At the HSE06 on r2SCAN geometries level, an O atom (bonded to 2 In and 1 Ga; to 3 In and 1 Ga without the defect; 3.65 Å from the defect) at interstitial H (charge -1; as H on metal; nearest metals Ga at 1.8 Å, In at 1.9 Å, Ga at 2.7 Å, Zn at 3.0 Å and In at 3.1 Å) in amorphous InGaZnO4 (remark: such values missed their lab check; a learned potential made the glass; usually not the lowest form at this charge) shows a quadrupole coupling C_Q of ¹⁷O of 5.07 MHz.